compound, symmetry, case, method, remark, result
TmCuW2O8, P2/c, "U: 5, valence: 3", "r2SCAN+U, with Tm³⁺ and U = 5 eV", -, "E_g (r2SCAN+U, 4f electrons included) 1.06 eV"
trigonal N27 Sc18 Y8 Zn1, P3m1, -, r2SCANh, -, theoretical VBM–CBM gap 0.00 eV
tetragonal Ir2 V1(112) slab, I4_1/amd, -, r2SCAN, -, surface energy γ 2.92 J/m2
monoclinic calcium metavanadate, C2/m, -, r2SCAN, -, average volume per atom 12.3 Å3/atom
cubic Au1 Ir1 Nb6(321) slab, Pm-3, -, r2SCAN, -, work function φ 3.92 eV
orthorhombic Ca2 P3 Rh3(001) slab, Immm, -, "BEEF-vdW, on RPBE's structures", -, E_ads of CO (BEEF-vdW) -1.13 eV
L12 yttrium trialuminide, -, -, r2SCAN, -, shear modulus G 70 GPa; elastic modulus 165 GPa
cubic yttrium ruthenate, Fd-3m, interstitial C atom (C_i), r2SCAN, -, E_bind (single C interstitial) -2.87 eV; lattice volume expansion due to a single carbon interstitial 11.2 Å³; ΔM_tot of the cell on adding one C atom 2 μ_B
trigonal Cu3 Rb1 S2, P-3m1, -, "the study of doping limits (r2SCAN+rVV10, against HSE06's band edges)", -, "Fermi-level limit for hole doping, measured upward from the top of the valence band -0.11 eV; E_CBM − E_pin for n-type doping 0.48 eV"
Ba2AgScO4, P4/mmm, -, HSE06, -, theoretical VBM–CBM gap 3.17 eV
monoclinic As1 Be1 P1 Sn1(010) slab, Cc, -, r2SCAN+rVV10, -, electron affinity (semilocal DFT) 4.19 eV; ionization potential (semilocal DFT) 5.16 eV
tetragonal Si4 Ti5(110) slab, P4_12_12, -, PBEsol, -, work function φ 4.60 eV
tetragonal Cu1 In2 Na1 Te4, I-4, -, r2SCAN+rVV10, -, average volume per atom 33.4 Å3/atom
monoclinic Mn3 Pt7, C2/m, "neutral vacancy on the Mn sublattice (V_Mn), Mn-rich", r2SCAN, -, defect formation energy 2.55 eV
zinc-blende aluminum antimonide(110) slab, -, -, the study of adsorption in HSE06 (starting from r2SCAN+rVV10's structures), -, E_ad of C using HSE06 4.18 eV
tetragonal As1 Pt4 Si2 Sr2, I-4m2, -, r2SCAN, -, net magnetization 0.00 μB/atom
monoclinic Ag1 Ir1 S2, P2_1/m, -, r2SCAN, -, theoretical minimum direct band gap 1.31 eV
C6O2F4, P21/c, Nb on C's site, the study of a defect in HSE06 (with r2SCAN+rVV10's lattice and size correction), -, donor level below the CBM (HSE06) 1.59 eV; defect acceptor ionization energy E_A − E_V calculated with HSE06 2.50 eV; ionisation energy of the defect's deepest level with respect to the nearer band edge (HSE06) 1.23 eV
tetragonal Cd3 Hg2 S4 Se1, I-4m2, Sn atom occupying a S lattice site (Sn_S), "r2SCAN+rVV10, against HSE06's band edges", -, defect donor level below the conduction band edge 0.24 eV; depth ΔE of the deepest defect level from the closer of E_c and E_v 0.47 eV; defect luminescence band maximum 0.36 eV; classical carrier capture barrier ΔE_b 0.09 eV
trigonal Ba1 Mg1 O2, P3_121, -, "derived from HSE06, and from the study of self-trapping (r2SCAN, with the carrier's self-interaction removed), with any spin-orbit correction", -, theoretical band gap (including any spin-orbit correction) minus the self-trapped hole level depth 3.30 eV
orthorhombic Dy2 O1 S2, Pnma, -, r2SCAN, -, D_calc 6.77 g/cm^3; signed distance to the hull of all other phases (positive above) 12 meV per atom
hexagonal Mg5 Pr1, P6/mmm, interstitial N atom (N_i), r2SCAN, 4f moments left out, E_bind (single N interstitial) 1.57 eV; lattice volume expansion due to a single nitrogen interstitial 1.0 Å³; ΔM_tot of the cell on adding one N atom 0.00 μ_B
rhombohedral Ge1 In1 Te3, R-3, -, r2SCAN, -, net magnetization 0.00 μB/atom
Nb4SiB, P4/mcc, -, r2SCAN, -, K_0 213 GPa